First-principles data

Within PBEsol, a neutral Ba monovacancy (V_{Ba}) in BaTiO3 (barium titanium oxide) [No. 6] (-1% biaxial strain in the (001) plane, 30-atom supercell) is found to have a mean radial displacement of the defect's first coordination shell (positive outward) of 0.039 angstrom and a maximum host-atom displacement Δr_max of 0.081 angstrom.